Task: estimate the LAK on r2SCAN geometries result for an O atom (neighbours Ga at 1.85 Å (which has 3 O), Ga at 1.85 Å (4 O), Zn at 2.02 Å (4 O); 5.17 Å from the defect) at an O vacancy holding one H (charge 0; as H on metal; the missing O was bonded to 2 Ga and 2 Zn; nearest metals Ga at 1.8 Å, Zn at 2.6 Å, Zn at 2.8 Å, Zn at 3.3 Å and Ga at 3.4 Å) in amorphous GaZnO_x (Ga/Zn = 1/2) (remark: a learned potential made the glass; this form is never the stable one in HSE06).
Answer: net s spin on the atom (in its PAW sphere) 0.004 electrons and net p spin on the atom (in its PAW sphere) 0.060 electrons

Q: What does r2SCAN-D4//ωB97X-D3(BJ) (ωB97X-V for some structures) give for the gas-phase oxidative addition Ru(PhEt) + H2O → RuH(PhEt)(OH) (PhEt: ethylbenzene) (remark: the same calculation in ωB97M-V missed its lab check on transition metals' reaction enthalpies)?
A: The reaction enthalpy at 298 K is -190.7 kJ/mol.

Q: What does RPBE//rev-vdW-DF2 give for AlH(CH3)2 adsorbed on the Al/Co-terminated CoAl(110) surface (remark: the same calculation in rev-vdW-DF2 missed its lab check; some starts fell apart, so it may be short-lived)?
A: The adsorption energy (negative if bound) is -1.82 eV and the formation energy (against Al(s), CH4(g) and H2(g)) is 0.00 eV.

Q: What does harmonic transition-state theory on optB88-vdW//rev-vdW-DF2 give for Ti(NH)Cl* → TiCl* + NH* on N/Ti-terminated TiN(100) (remark: the same calculation in rev-vdW-DF2 missed its lab check on barriers; the saddle has no imaginary mode on a rigid slab)?
A: The log10 of the forward rate constant in s⁻¹ (200 °C) is -14.8, the log10 of the forward rate constant in s⁻¹ (300 °C) is -10.0, the log10 of the forward rate constant in s⁻¹ (400 °C) is -6.6 and the log10 of the backward rate constant in s⁻¹ (300 °C, per site at unit coverages) is 10.5.

Task: estimate the GGA-PBEsol result for a Sn-for-Ni substitution (Sn_{Ni}) in CaF2-type NiSi2 (remark: not checked against measurements).
Answer: relaxation volume 26.2 Å³, slope of the formation energy with tensile biaxial strain in the (001) plane -150 meV/% and slope of the formation energy with tensile strain under uniaxial stress along [100] -44 meV/%

Task: estimate the RPBE//rev-vdW-DF2 result for the elementary step CHOH* + * → COH* + H* on Cu(111).
Answer: activation barrier from the adsorbed reactant 0.84 eV

Task: estimate the PBE0-D3(BJ)//ωB97X-D3(BJ) result for the gas-phase reaction CH3CH2SH + Si(NH2)4 → NH3 + Si(NH2)3(SCH2CH3) (second reactant: a molecular model of an amino group; surface modeled: silicon nitride) (remark: not checked against measurements).
Answer: reaction enthalpy at 298 K 1.7 kJ/mol

Q: What does LAK on r2SCAN geometries give for an O atom (bonded to 1 In and 2 Zn; 2.91 Å from the defect) at interstitial H (charge -1; as H on metal; nearest metals Zn at 1.7 Å, Zn at 2.1 Å, Ga at 2.5 Å, In at 3.2 Å and Zn at 3.4 Å) in a-InGaZnO (In:Ga:Zn = 1:3:2) (remark: such values missed their lab check; a learned potential made the glass; usually not the lowest form at this charge)?
A: The quadrupole coupling C_Q of ¹⁷O is 5.00 MHz.

Task: estimate the r²SCAN result for an O atom (bonded to 2 In and 2 Ga; 2.69 Å from the defect) at an O vacancy (charge 0; the missing O was bonded to 1 In and 3 Ga; nearest metals Ga at 1.3 Å, In at 2.2 Å, Ga at 2.4 Å, Ga at 3.0 Å and In at 3.5 Å) in amorphous InGaO_x (In/Ga = 1/5) (remark: such values missed their lab check; a learned potential made the glass).
Answer: quadrupole coupling C_Q of ¹⁷O -3.58 MHz and field-gradient asymmetry η 0.49

Q: What does ωB97M-V/C-PCM//B3LYP-D4 give for the aqueous oxidation of the Ga-P bond of Ga(OH)2(H2O)-PH2 (a cluster model of GaP) by H2O2 with H3O⁺ (3 further explicit waters, etchant at 1 mol/L, its parts already together, multistep oxidation) (remark: this method missed its lab check; the change with temperature is unreliable; probably too high, as this functional overestimates saddles with a long O-O bond; the metal has fewer neighbors than in many solids, so may react far more easily than its film; the metal may hold too few waters; ωB97M-V's barriers on metals are below measured ones)?
A: The log10 of the Eyring rate per bond in s⁻¹ (80 °C, 1 mol/L of preassociated etchant) is -1.9.

Q: What does HSE06 ΔSCF on r2SCAN+rVV10 geometries give for a surface Si atom (bonded to Si and 2 Ge, and to O of the adsorbate; level with the adsorbate-free surface's top heavy atom) beside reacted tBuCOOH (turned into C5H11O2 (with H from the slab, on Si)) on Si0.5Ge0.5(100)-(2×1), with one H on each dimer atom (coverage 0.82 per nm²) (remark: one random arrangement of the alloy; other products may be lower)?
A: The core-level Si 2p3/2 binding energy (from the vacuum level of the adsorbate-free surface, calibrated to one measured line) is 104.86 eV and the core-level Si 2p3/2 binding-energy shift (relative to the substrate's own line) is 0.86 eV.

Q: What does RPBE on r2SCAN+rVV10 geometries give for one Sn atom on a free-standing 1H-WS2 monolayer with a top-bottom S vacancy pair at the closest possible separation (remark: the same calculation in r2SCAN+rVV10 missed its lab check)?
A: The binding energy (at its deepest site, against the free atom, positive if bound) is 1.94 eV, the energy relative to the free atom (at the transition state for passing through) is 3.00 eV, the energy relative to an adatom on the pristine sheet (at its deepest site) is -1.47 eV and the energy relative to an adatom on the pristine sheet (at the transition state for passing through) is 3.47 eV.

Q: What does r2SCAN + transition-state theory give for H at an interstitial site in low-density amorphous InGaZnO4, ρ = 4.75 g cm⁻³ (168-atom sample no. 7) (remark: a learned potential made the glass; not checked against measurements)?
A: The ratio of the proton's diffusivity to the deuteron's (at 100 °C) is 3.4, the ratio of the proton's diffusivity to the deuteron's (at 200 °C) is 2.6, the ratio of the proton's diffusivity to the deuteron's (at 300 °C) is 2.3 and the ratio of the proton's diffusivity to the deuteron's (at 400 °C) is 2.1.

Task: estimate the RPBE result for the asymmetric 61.9° grain boundary (1 -5 5)/(-7 -1 1) (Σ17) in CsCl-type RhAl (remark: not checked against measurements).
Answer: grain boundary energy 1.51 J/m²

Task: estimate the r²SCAN result for a freestanding nanowire (growth direction [111], diameter 1.46 nm) of cubic PtAl in P213, cubic (98 atoms per repeat, as Al49Pt49, 300 K, current along the wire, by projection on atomic spheres) (remark: the k-mesh may miscount a channel).
Answer: share of the ballistic conductance (on the undercoordinated atoms) 65.0 %

Q: What does HSE06 on r2SCAN geometries give for an In atom (bonded to 4 O; 3.46 Å from the defect) at an O vacancy (charge +2; the missing O was bonded to 2 In and 1 Ga; nearest metals In at 2.1 Å, Ga at 2.4 Å, In at 2.8 Å, In at 3.1 Å and In at 3.5 Å) in amorphous InGaO_x (In/Ga = 3/1) (remark: such values missed their lab check, which had only other elements; a learned potential made the glass; includes a lasting rearrangement of the glass)?
A: The quadrupole coupling C_Q of ¹¹⁵In is -196 MHz.